DFT results

[PET-OMat-S (machine-learned potential)] Cs₂ZnCl₄ (cesium zinc chloride) (No. 139): bulk elastic modulus = 14 GPa
[r2SCAN] Be₂SSe (No. 115), pressure: 2 GPa: lowest optical-branch frequency at the BZ center (negative for an imaginary mode) = 191.9 1/cm, κ_l,avg (300 K) = 86.61 W/mK, basal-plane (⊥ c) lattice thermal conductivity at T = 300 K = 94.35 W/mK, c-axis phonon thermal conductivity κ_ph at T = 300 K = 71.14 W/mK, lattice thermal conductivity (κ_xx + κ_yy + κ_zz)/3 at 300 K with one isotope per element = 117.2 W/mK
[PET-OMat-S (machine-learned potential)] CuHf2As3 (P-4m2): formation energy from the elements = -0.62 eV atom⁻¹
[PBEsol] Hf5Zn (P-62m): D(E) averaged from about 0.2 eV below to about 0.2 eV above E_F = 0.782 states/eV per atom, G_VRH = 55.95 GPa, polycrystalline Young's modulus (Hill) = 143.5 GPa, elastic constant C11 = 183.3 GPa, elastic constant C12 = 62.77 GPa, elastic constant C13 = 76.00 GPa
[PET-OMat-S (machine-learned potential)] Ca₂AsN₃ (No. 36): G_VRH = 43.92 GPa, polycrystalline Young's modulus (Hill) = 114.8 GPa, maximum zone-centre phonon frequency ω_max of the modelled cell = 764.2 1/cm, Voigt-Reuss-Hill Poisson ratio ν_VRH = 0.307, v_L (polycrystal) = 6.695 km/s, speed of sound (shear waves, polycrystal) = 3.530 km/s
[SevenNet-0 (machine-learned potential)] La₂AsTe (No. 160): mean atomic volume = 32.5 Å³/atom
[PBEsol] Zr₂NbCo₆Sn₃ intermetallic (No. 71): D(E) averaged from about 0.4 eV below to about 0.4 eV above E_F = 0.685 states/eV per atom, degree of spin polarisation around E_F = -45.00 %, G_VRH = 68.30 GPa, polycrystalline Young's modulus (Hill) = 181.7 GPa, max. atomic spin moment m_s = 1.066 Bohr magnetons, Voigt-Reuss-Hill Poisson ratio ν_VRH = 0.330
[PET-OMAD-S (machine-learned potential)] Ga₂Al₂As₃Sb (No. 35) (remark: without LO-TO splitting): top zone-centre optical mode = 352 1/cm
[r2SCAN] Al₇As₅Sb₂ (No. 160), pressure: 6 GPa: lowest optical-branch frequency at the BZ center (negative for an imaginary mode) = 34.24 1/cm
[r2SCAN] Y₆ZnAg intermetallic (No. 139): volumetric mass density = 5.136 g/cc, mean distance to the closest neighbouring atom = 3.228 angstrom, cell parameter a = 5.061 angstrom, length of lattice vector c = 17.84 angstrom, mean bond length at the Zn site for 8-fold coordination = 3.111 angstrom, mean bond length at the Ag site for 8-fold coordination = 3.111 angstrom
[EAM (force field)] AgTi₄ intermetallic (No. 139) (remark: without LO-TO splitting): top zone-centre optical mode = 270 1/cm
[LDA] Sr₂SnI₆ (strontium tin iodide) (No. 12): mean atomic volume = 40.2 Å³/atom